We ran hybrid DFT (HSE06) on a RhSbS(210) slab (P213) (top layer S, then S and 2 Rh, from the bulk band edges) and found that its ionization potential is 5.6 eV. When the (100) surface of C10H8CoN8O2 (P-1) (ending in O2H2 over H, from the bulk band edges) is calculated with r2SCAN+rVV10, the ionization potential is 4.7 eV. When a Ba3MgPtO6(11-20) slab (R-3c) (top layer 2 Ba, then 2 O, from the bulk band edges) is calculated with hybrid DFT (HSE06), the ionization potential is 3.6 eV. We ran hybrid DFT (HSE06) on an ordered Cd0.5Zn0.5S(110) slab (I-42d) (top layer S, then CdZn, from the bulk band edges) and found that its ionization potential is 6.7 eV. When an ordered BaTe0.2Se0.8(010) slab (Immm) (top layer Ba5TeSe4, then Ba5TeSe4, from the bulk band edges) is calculated with r2SCAN+rVV10, the ionization potential is 4.5 eV. When a Na2LiGaAs2(110) slab (Cmce) (top layer Na, then As and Li, from the bulk band edges) is calculated with hybrid DFT (HSE06), the ionization potential is 4.3 eV. When an ordered InAs0.875P0.125(100) slab (F-43m) (top layer half a plane of In, then As3P, from the bulk band edges) is calculated with r2SCAN+rVV10, the ionization potential is 4.8 eV. When a LuNiO3 perovskite(001) slab (P21/c) (top layer half a plane of O, then Ni, from the bulk band edges) is calculated with DFT (r2SCAN), the ionization potential is 5.6 eV. We ran DFT (r2SCAN) on a Ba2Cu(BO3)2(100) slab (C2/m) (top layer Ba, then O, from the bulk band edges) and found that its ionization potential is 3.6 eV. When the (010) surface of Ag2Cr2GeS6 (C2/m) (ending in AgCr over 2 S, from the bulk band edges) is calculated with DFT (r2SCAN), the ionization potential is 5.9 eV. We ran r2SCAN+U on a Ba3Fe2WO9(10-10) slab (P63mc) (top layer BaO (out of Ba2FeWO2), then 2 O, BaFeWO (out of Ba2FeWO2) and 4 O, from the bulk band edges) and found that its ionization potential is 4.6 eV. We ran r2SCAN+rVV10 on a Bi3O2Se3(100) slab (I4/mmm) (top layer Bi3O2Se3, then Bi3O2Se3, from the bulk band edges) and found that its ionization potential is 4.6 eV. When the (100) surface of C9H11Cd2NO13 (P-1) (ending in H (out of H2O2) over half a plane of H, HO2 (out of H2O2) and 2 O, from the bulk band edges) is calculated with r2SCAN+rVV10, the ionization potential is 6.8 eV. When the (10-2) surface plane of urusovite (CuAlO(AsO4)) (top layer O, then O, from the bulk band edges) is calculated with DFT (r2SCAN), the ionization potential is 7.3 eV. When a SrPdTeO6(11-20) slab (P312) (top layer 2 O, then O, from the bulk band edges) is calculated with hybrid DFT (HSE06), the ionization potential is 8.3 eV. We ran hybrid DFT (HSE06) on a BaSe2(10-1) slab (C2/c) (top layer Se, then Ba, from the bulk band edges) and found that its ionization potential is 5.3 eV.